At the PBEsol level, Sc2Zr2Au [I4/mmm] shows a ρ(300 K) of 57.8 μΩ cm.

According to r²SCAN, trigonal NbV2SiC4 [P3m1, #156] has a theoretical density of 4.779 g/cc, an average nearest-neighbor distance of 1.947 angstrom, a cell parameter a of 3.189 angstrom, a lattice parameter c of 10.69 angstrom and a mean V-site bond distance (CN = 4) of 1.954 angstrom.

At the r²SCAN level, orthorhombic Ti2IrRh3Sn2 [C222, #21] shows a theoretical density of 11.12 g/cc, an average nearest-neighbor distance of 2.742 angstrom, a cell parameter a of 5.819 angstrom, a length of lattice vector b of 7.356 angstrom, a lattice parameter c of 5.819 angstrom and an average nearest-neighbor distance around Rh (CN = 12) of 2.810 angstrom.

According to LDA (VWN), D022 VPd3 [I4/mmm, #139] (+1% biaxial strain in the (001) plane) has a D(E) averaged from about 0.2 eV below to about 0.2 eV above EF of 0.896 states/eV per atom, a mean Fermi velocity ⟨vF⟩ of 2.720 10⁵ m/s and a highest spin magnetic moment among all atomic sites of 0.088 Bohr magnetons.

At the LDA (VWN) level, FeOsRhGe [F-43m] shows a magnetization M of 0.95 μB per atom.

At the PET-MAD-S 1.6 (machine-learned potential) level, trigonal SrMgAu2In2 [P-3m1, #164] shows a volume per atom of 23.8 A^3/atom.

At the PBEsol level, monoclinic GaAlBiSb [Cc, #9] shows a Hill shear modulus of 25.70 GPa, an E_VRH of 65.24 GPa, an ω_max(Γ) of the simulation cell of 303.0 cm^-1, a mixing energy relative to GaAlBi2 and GaAlSb2 in the I-42d structure of 3.767 meV per atom, a Poisson's ratio (Hill) of 0.270 and a polycrystalline P-wave velocity of 3.731 km s⁻¹.

At the HSE06 level, Co3Rh [Pm-3m] shows an enthalpy of formation of -0.23 eV atom⁻¹.

According to PBEsol, tetragonal Hf2Zr3Cu [P4/mmm, #123] has a bulk modulus of 108 GPa.

According to LDA, MnCoPtAl [F-43m] has a volume per atom of 12.5 A^3/atom.

According to PBEsol, rhombohedral Cs3SbF6 [R3, #146] has a volume per atom of 23.4 A^3/atom.

According to HSE06+D3(BJ), rhombohedral tantalum disulfide [R-3m, #166] has a D(E) averaged from about 0.2 eV below to about 0.2 eV above EF of 0.380 states/eV per atom and a mean Fermi velocity ⟨vF⟩ of 6.811 10⁵ m/s.

According to r²SCAN, trigonal SiWCN [P3m1, #156] has a theoretical density of 9.098 g/cc, an average nearest-neighbor distance of 1.873 angstrom, a cell parameter a of 2.910 angstrom, a lattice parameter c of 5.922 angstrom and a mean Si-site bond distance (CN = 4) of 1.800 angstrom.

According to RPA@r2SCAN, rhombohedral NiGeO3 [R-3, #148] has an enthalpy of formation of -1.59 eV atom⁻¹.

According to PBEsol, orthorhombic Nb3V2Cr [Cmmm, #65] (+1.2% biaxial strain in the (001) plane) has a calculated band gap of 0.00 eV.

According to rev-vdW-DF2, cubic Rb2KIrBr6 [Fm-3m, #225] has a me* of 0.58 m₀.